{"compound": "monoclinic lithium aluminum oxide Li2Al4O7", "space_group": "C2/m, No. 12", "method": "r2SCAN", "bulk modulus [GPa]": 172}
{"compound": "trigonal lanthanum uranium oxide La2UO6", "space_group": "P-3m1, No. 164", "method": "r2SCAN", "bulk modulus [GPa]": 159}
{"compound": "orthorhombic intermetallic MgCuGa", "space_group": "Pnma, No. 62", "method": "r2SCAN", "bulk modulus [GPa]": 82}
{"compound": "hexagonal intermetallic CrIr2Zn", "space_group": "P6_3/mmc, No. 194", "method": "r2SCAN", "bulk modulus [GPa]": 221}
{"compound": "tetragonal ordered Mg0.5Hg0.25Zn0.25Po", "space_group": "I-42m, No. 121", "method": "r2SCAN+rVV10", "bulk modulus [GPa]": 37}
{"compound": "trigonal potassium gold arsenide K2AuAs", "space_group": "P-3m1, No. 164", "method": "r2SCAN+rVV10", "bulk modulus [GPa]": 24}
{"compound": "orthorhombic K2P2Si", "space_group": "Ibam, No. 72", "method": "r2SCAN", "bulk modulus [GPa]": 27}
{"compound": "tetragonal BaN2O3SrZr2", "space_group": "P4/nmm, No. 129", "method": "r2SCAN", "bulk modulus [GPa]": 139}